DFT results

With r2SCAN+rVV10, we obtain for rhombohedral Bi2SrTe4 [R-3m, No. 166] a lowest optical vibration at Γ of 27 cm⁻¹, a highest vibration at Γ, with the longitudinal shift of 169 cm⁻¹ and a mean frequency of the polar vibrations of 61 cm⁻¹.
With r2SCAN+rVV10, we obtain for rhombohedral PbLiCl3 [R3c, No. 161] a lowest optical vibration at Γ of 53 cm⁻¹, a highest vibration at Γ, with the longitudinal shift of 323 cm⁻¹ and a mean frequency of the polar vibrations of 81 cm⁻¹.
Calculations on trigonal ScLiS2 [P-3m1, No. 164] with r2SCAN+rVV10 yield a lowest optical vibration at Γ of 159 cm⁻¹ and a highest vibration at Γ, with the longitudinal shift of 443 cm⁻¹.
With r2SCAN+rVV10, we obtain for orthorhombic MgLiSb [Pnma, No. 62] a lowest optical vibration at Γ of 29 cm⁻¹ and a highest vibration at Γ, with the longitudinal shift of 319 cm⁻¹.